Calculated properties

Within PBE, a thin (111)-oriented layer of SrH2 (about 10 Å thick, with chlorine in place of the outermost hydrogen) is found to have an EA of 4.29 eV.